## Sn₂ZrS₃Se₃ in P3m1, trigonal
r²SCAN+D3(BJ) results
remark: without LO-TO splitting
highest zone-center phonon frequency: 333 cm⁻¹

## CuTaTi in P4/nmm, tetragonal, at 9 GPa
r2SCAN results
volume: 14.7 Å³ per atom